cubic TiNi₁₂Zn₃ (space group Im3̄m)
functional: DFT (r2SCAN)
shear modulus: 90 GPa
Young's modulus: 233 GPa